{"compound": "Ta10MoWCo8", "space_group": "No. 139", "method": "BEEF-vdW", "density of states within about 0.4 eV of the Fermi energy [states/eV per atom]": 1.145}
{"compound": "211 MAX phase V2AlC", "system": "N_i^{0}, 32 atoms per supercell, pure elements as reference", "method": "TPSS", "remark": "doubtful: it includes the strain energy of another functional's geometry", "ΔEf [eV]": -0.4}
{"compound": "TaNbNi2Al4", "space_group": "No. 8", "system": "Zr_Ta, 1-in-4 replacement", "method": "r2SCAN+SOC", "remark": "doubtful: it includes the strain energy of another functional's geometry", "substitution energy E_sub [eV]": -0.8}
{"compound": "perovskite KFeF3", "method": "PBEsol+DMFT", "highest long-lived on-site d-electron moment in the paramagnetic (PM) phase [μB]": 3.912, "highest instantaneous on-site magnetic moment of the d electrons [μB]": 3.922}
{"compound": "In2GeS", "space_group": "No. 122", "method": "PET-OMAD-S (machine-learned potential)", "bulk modulus [GPa]": 47}
{"compound": "Pd5In", "space_group": "No. 155", "method": "r2SCAN+SOC", "density of states within about 0.4 eV of the Fermi energy [states/eV per atom]": 0.889}
{"compound": "ordered In0.6Ga0.4N", "space_group": "No. 160", "method": "PBEsol", "elastic modulus C33 [GPa]": 301.6, "elastic modulus C44 [GPa]": 54.26, "Voigt-Reuss-Hill Poisson ratio ν_VRH": 0.312, "empirical-model Hv [GPa]": 9.715}
{"compound": "Ag3PTe4(100) surface", "space_group": "No. 31", "system": "8.7 Å thick layer", "method": "GAM", "ionization potential (IP) [eV]": 4.4}